{"compound": "BiSeBr", "system": "neutral bromine monovacancy in a sheet, 36-atom simulation cell", "method": "PBEsol", "theoretical widest gap near the Fermi level [eV]": 1.043, "theoretical gap between filled and empty levels [eV]": 0.068}
{"compound": "Ca2ScOsO6 (0 1 0) surface", "space_group": "P21/c, monoclinic", "system": "t_film = 11.2 Å", "method": "HSE06", "remark": "not the ground state", "theoretical band gap [eV]": 2.00}
{"compound": "LaBiO4", "system": "(001) film, ca. 10 Å thick, in the ordered crystal's own setting", "method": "r2SCAN", "theoretical band gap [eV]": 1.13}
{"compound": "Nb2W2S5Se3", "space_group": "P1, triclinic", "method": "r²SCAN+rVV10", "density of states within about 0.4 eV of the Fermi level [states/eV per atom]": 0.361}